HSE06 predicts that wurtzite-structure GaN containing 4.17 at.% zinc and 4.17 at.% tin relative to total cations (cell and ions relaxed to zero stress, single Ga<sub>44</sub>Zn<sub>2</sub>Sn<sub>2</sub>N<sub>48</sub> SQS cell) (remark: not checked against measurements) has an electromechanical coupling kt² of 1.8 %.